Simulation summary

Within DFT (r2SCAN), Ru2TaTb in Fm-3m, no. 225 (temperature: 300) is found to have a S (undoped, 300 K, both scattering models in agreement) of -4 uV/K.
Within DFT (r2SCAN), AuCaAs in F-43m, no. 216 (temperature: 300) is found to have a S (undoped, 300 K, both scattering models in agreement) of 0 uV/K.
tiemannite (mercury selenide) (temperature: 300) was studied in DFT (r2SCAN), where its S (undoped, 300 K, both scattering models in agreement) equals -51 uV/K.